{"formula": "Rb₃ErF₆", "sg": "Fm3̄m", "xc": "r2SCAN", "volume per atom [Å3/atom]": 22}